First-principles data

## Ca2Co(SO3)3 (P-1)
r2SCAN+U results
theoretical density: 3.17 g/cc
energy above the lowest-energy combination of other phases: 158 meV per atom

## Rb2Sn2O3 (R-3m)
r2SCAN+rVV10 results
theoretical density: 4.78 g/cc
energy above the lowest-energy combination of other phases: -53 meV per atom
cohesive energy: 4.07 eV atom⁻¹

## Rb2HgAsBr6 (Fm-3m)
r2SCAN+rVV10 results
theoretical density: 4.64 g/cc
energy above the lowest-energy combination of other phases: 78 meV per atom
cohesive energy: 2.49 eV atom⁻¹
D(E_F): 0.19 per eV per atom

## Pr3Pd7As4 (C2/m)
r²SCAN results
theoretical density: 9.24 g/cc
energy above the lowest-energy combination of other phases: 8 meV per atom
D(E_F): 0.41 per eV per atom

## MgAlBO4 (Pnma)
r2SCAN+rVV10 results
theoretical density: 3.48 g/cc
energy above the lowest-energy combination of other phases: -16 meV per atom
cohesive energy: 6.40 eV atom⁻¹
expt.: density 3.446 g/cm³ (sinhalite, calculated from X-ray cell)

## Y4Si3 (I-43d)
r²SCAN results
theoretical density: 4.29 g/cc
energy above the lowest-energy combination of other phases: 6 meV per atom
cohesive energy: 5.18 eV atom⁻¹
D(E_F): 0.07 per eV per atom

## In3Se4 (R-3m)
r2SCAN+rVV10 results
theoretical density: 6.20 g/cc
energy above the lowest-energy combination of other phases: 12 meV per atom
cohesive energy: 3.32 eV atom⁻¹
D(E_F): 0.14 per eV per atom

## Ti4AgC3 (P63/mmc)
r²SCAN results
theoretical density: 5.71 g/cc
energy above the lowest-energy combination of other phases: 47 meV per atom
cohesive energy: 6.33 eV atom⁻¹
D(E_F): 0.44 per eV per atom